Computed values

Formula  Space group  System  Method  Remark  Result
A15 V3Sn  Pm-3n  Mo substituting for V, 1 in 24  r2SCAN  -  electronic density of states near the Fermi level (within about 0.4 eV) 1.208 states/eV per atom
TlNO2  P3121  -  PBEsol  -  average volume per atom 15.9 Å³ per atom
YZnGa  P63mc  gold atom occupying a zinc lattice site (Au_Zn), 1 out of 8  BEEF-vdW  -  electronic density of states near the Fermi level (within about 0.4 eV) 0.337 states/eV per atom
rhombohedral KNbO3  R3m  Sc substituting for Nb, 1 in 7  WC  doubtful: it includes the strain energy of another functional's geometry  substitutional energy 2.76 eV